MgNiPdAl [F-43m]
functional: DFT (r2SCAN)
shear modulus: 47.8 GPa
Young modulus: 128 GPa
ν: 0.34
theoretical density: 6.53 g/cm³
bulk modulus: 135 GPa
universal anisotropy: 2.6

Hf$_2$Ni$_2$Pd [P4/mbm, tetragonal]
functional: DFT (r2SCAN)
shear modulus: 63.3 GPa
Young modulus: 169 GPa
ν: 0.34
theoretical density: 12.4 g/cm³
bulk modulus: 173 GPa
universal anisotropy: 0.20

Cu$_3$TaTeSe$_2$S [Cm, monoclinic]
functional: DFT (r2SCAN)
shear modulus: 25.4 GPa
Young modulus: 62.6 GPa
ν: 0.23
theoretical density: 6.18 g/cm³
bulk modulus: 38.8 GPa
universal anisotropy: 0.19

Sc3HfGeSi7 [Pmm2]
functional: DFT (r2SCAN)
shear modulus: 80.0 GPa
Young modulus: 190 GPa
ν: 0.19
theoretical density: 4.80 g/cm³
bulk modulus: 95.2 GPa
universal anisotropy: 0.87

Ba3In4O9 [R32]
functional: DFT (r2SCAN)
shear modulus: 47.8 GPa
Young modulus: 127 GPa
ν: 0.32
theoretical density: 6.83 g/cm³
bulk modulus: 121 GPa
universal anisotropy: 1.1

Hf2TiC2 [C2/m]
functional: DFT (r2SCAN)
shear modulus: 132 GPa
Young modulus: 321 GPa
ν: 0.21
theoretical density: 10.2 g/cm³
bulk modulus: 187 GPa
universal anisotropy: 0.08

Ba$_2$FePdO$_6$ [Fm$\bar{3}$m, cubic]
functional: r2SCAN+U
shear modulus: 77.8 GPa
Young modulus: 200 GPa
ν: 0.28
theoretical density: 6.84 g/cm³
bulk modulus: 153 GPa
universal anisotropy: 0.23

SnGe2F6 [C2/c]
functional: r2SCAN+rVV10
shear modulus: 5.2 GPa
Young modulus: 14.0 GPa
ν: 0.34
theoretical density: 4.38 g/cm³
bulk modulus: 12.9 GPa
universal anisotropy: 8.1

La2Ge2Te [R-3m]
functional: r2SCAN+rVV10
shear modulus: 25.1 GPa
Young modulus: 66.5 GPa
ν: 0.33
theoretical density: 6.56 g/cm³
bulk modulus: 63.4 GPa
universal anisotropy: 3.5

Ni$_5$GeP$_2$ [Immm, orthorhombic]
functional: DFT (r2SCAN)
shear modulus: 57.2 GPa
Young modulus: 155 GPa
ν: 0.36
theoretical density: 7.52 g/cm³
bulk modulus: 179 GPa
universal anisotropy: 0.37

Mg$_8$RuIr$_2$ [Immm, orthorhombic]
functional: DFT (r2SCAN)
shear modulus: 39.0 GPa
Young modulus: 102 GPa
ν: 0.30
theoretical density: 5.89 g/cm³
bulk modulus: 85.5 GPa
universal anisotropy: 0.42

PtCuAl$_4$ [P4/mmm, tetragonal]
functional: DFT (r2SCAN)
shear modulus: 52.8 GPa
Young modulus: 138 GPa
ν: 0.31
theoretical density: 6.15 g/cm³
bulk modulus: 121 GPa
universal anisotropy: 0.11